First-principles data

## SiO<sub>2</sub>(101) (α-cristobalite, 4.9 single SiOH/nm²), reaction O-H* + Hf(MeCp)2Me(OMe) → O-Hf(MeCp)2Me* + MeOH (Hf(MeCp)2Me(OMe) = methoxo(methyl)bis(methylcyclopentadienyl)hafnium), 1.63 nm² supercell
optB88-vdW//r²SCAN+rVV10 results
remark: not checked against measurements
energy change of reaction from isolated reactants to adsorbed products: -1.71 eV
overall reaction energy, separated reactants to separated products: -0.93 eV
desorption energy E<sub>des</sub> of the gas-phase product: 0.78 eV

## chlorinated monoclinic HfO2(-111), with 2.3 terminal Cl and 6.9 bridging Cl per nm², reaction Cl* + Hf(OtBu)4 → OtBu* + HfCl(OtBu)3 (Hf(OtBu)4 = tetrakis(tert-butoxo)hafnium), 1.31 nm² cell
rev-vdW-DF2//r²SCAN+rVV10 results
remark: not checked against measurements; includes the strain of a crowded layer
energy change of reaction from isolated reactants to adsorbed products: -0.93 eV
overall reaction energy, separated reactants to separated products: -0.35 eV
desorption energy E<sub>des</sub> of the gas-phase product: 0.59 eV